DFT results

Cl trapped at a vacancy of Si in Ni₂Si (space group Pnma) (Cl uptake from HCl with H₂ evolution, at a site bordered by 9 Ni, counting the cost of creating the vacancy by moving one Si to its elemental phase) was studied in PBEsol on rescaled r2SCAN geometries (remark: not checked against measurements), where its solution energy (without zero-point energy) equals 4.62 eV and its solution energy (with zero-point energy from r2SCAN) equals 4.61 eV.

Within r2SCAN, Co at the Mo position in Mo₃Al (space group Pm-3n) (remark: not checked against measurements) is found to have a solution energy (against bulk Co and bulk Mo) of 1.24 eV.

Within RPBE on r2SCAN geometries, the Na interstitial in TaN (space group P-62m) (remark: not checked against measurements; may not be converged with the cell's size) is found to have a solution energy (against bulk Na) of 9.69 eV.

an Nb atom dissolved interstitially in amorphous Si₃N₄ (charge q = +2, EF − E_VBM = Eg/2, mean of the per-cell minimum-energy sites) was studied in DD-PBE0 on r2SCAN geometries (remark: not checked against measurements; a learned potential made the glass; the guest binds to a flaw of the glass in some cells), where its solution energy (against a free Nb atom) equals -4.86 eV.

Within PBEsol on rescaled r2SCAN geometries, interstitial C in NiSi (space group Pnma) (most stable site, C taken from CH4 with release of H2) (remark: not checked against measurements) is found to have a solution energy (without zero-point energy) of 4.45 eV and a solution energy (with zero-point energy from r2SCAN) of 3.91 eV.

Pt on Re's site in Re (space group P63/mmc) was studied in RPBE on r2SCAN geometries (remark: not checked against measurements), where its solution energy (against bulk Pt) equals -0.63 eV.

Cr at the Zr position in ZrSi₂ (space group Cmcm) was studied in RPBE on r2SCAN geometries (remark: not checked against measurements; may not be converged with the cell's size), where its solution energy (against bulk Cr and bulk Zr) equals 2.74 eV.

The Ag interstitial in Ta (space group P4₂/mnm) was studied in optB86b-vdW on r2SCAN geometries (remark: not checked against measurements), where its solution energy (against bulk Ag) equals 4.21 eV.

Within r2SCAN, C trapped at a vacancy of Ni in NiSi₂ (space group Fm-3m) (C uptake from CH₄ with H₂ evolution, at a site bordered by 4 Si, counting the cost of creating the vacancy by moving one Ni to its elemental phase) (remark: not checked against measurements) is found to have a solution energy (without zero-point energy) of 5.74 eV and a solution energy (with zero-point energy) of 5.18 eV.

The vanadium interstitial in Ta₂N (space group P-31m) was studied in PBEsol on r2SCAN geometries (remark: not checked against measurements), where its solution energy (against bulk V) equals 6.61 eV.

an Ni atom dissolved interstitially in amorphous ZrO₂ (charge q = +3, EF − E_VBM = Eg/2, mean of the per-cell minimum-energy sites) was studied in PBEsol on r2SCAN geometries (remark: not checked against measurements; a learned potential made the glass), where its solution energy (against bulk Ni) equals 1.84 eV and its solution energy (against a free Ni atom) equals -3.62 eV.

Within RPBE on r2SCAN geometries, vanadium at the Ti position in TiSi (space group Pnma) (chemical potentials bounded by the elemental phases or spontaneous vacancy formation, competing compounds not considered) (remark: not checked against measurements) is found to have a solution energy (Ti-rich, V from bulk V) of 0.80 eV and a solution energy (Si-rich, V from bulk V) of -0.68 eV.

Within PBEsol on r2SCAN geometries, Ir at the Si position in Pd₂Si (space group P-62m) (most stable of the symmetry-inequivalent sites) (remark: not checked against measurements) is found to have a solution energy (against bulk Ir and bulk Si) of 3.67 eV.

Within r2SCAN+rVV10, one Ar atom in vitreous La₂Si₂O₇ (at the minimum-energy site of one simulation cell, centre 1.57 Å from the closest atom of the guest-free glass, closest contact Ar···O = 3.03 Å) (remark: not checked against measurements; a learned potential made the glass; bonds of the glass change) is found to have a solution energy (from the free gas, negative if bound) of 0.55 eV and a zero-point correction to the solution energy of 0.02 eV.

Pt at the C position in WC (space group P-6m2) (chemical potentials bounded by the elemental phases or spontaneous vacancy formation, competing compounds not considered) was studied in optB86b-vdW on r2SCAN geometries (remark: not checked against measurements), where its solution energy (W-rich, Pt from bulk Pt) equals 7.59 eV and its solution energy (C-rich, Pt from bulk Pt) equals 8.08 eV.

Within HSE06 on r2SCAN geometries, an In atom dissolved interstitially in amorphous In₂O₃ (charge q = +3, EF − E_VBM = Eg/2, mean of the per-cell minimum-energy sites) (remark: not checked against measurements; a learned potential made the glass; the glass settled further in some cells) is found to have a solution energy (against a free In atom) of -6.77 eV.